Computed values

* orthorhombic PtSi, (001) surface plane, 5.9 Å thick layer: DFT (PBE) density of states within about 0.2 eV of the Fermi energy 0.522 states/eV per atom
* CSTa2 [R-3m, No. 166], (11-20) surface plane, 14.6 Å thick layer: DFT (PBEsol) density of states within about 0.2 eV of the Fermi energy 0.432 states/eV per atom
* S [Cmmm, No. 65]: DFT (PBE) density of states within about 0.2 eV of the Fermi energy 0.462 states/eV per atom, mean Fermi velocity ⟨vF⟩ 14.62 10⁵ m/s
* C5Ta2Zr3 [R-3m, No. 166], (100) surface plane, 5.6 Å thick layer: DFT (PBE) density of states within about 0.2 eV of the Fermi energy 0.864 states/eV per atom